First-principles data

monoclinic OsHBr2Cl4 (space group C2/m, no. 12), biaxially strained by -1% in the (100) plane; HSE06+D3; volume: 26.7 Å³ per atom
Ir5Sn2 (space group P4/mmm); MACE-MPA-0 (machine-learned potential); volume: 17.4 Å³ per atom
trigonal InMnGaF6 (space group P312, no. 149); MS2; electron band mass: 0.50 m_e
SrCaMg2Zn2Ge4 (space group C222), +1% uniaxial strain along [001]; DFT-PBEsol (remark: doubtful); electronic density of states near the Fermi level (within about 0.2 eV): 0.340 states/eV per atom